Computed values

PBEsol gives Au5BiS4 in P-1 an average DOS within approximately ±0.4 eV of the Fermi level of 0.114 states/eV per atom.

AM05 predicts that Cs2AgAuCl4F2 in Fmmm (remark: doubtful: it includes the strain energy of another functional's geometry) has a formation enthalpy of -1.28 eV per atom.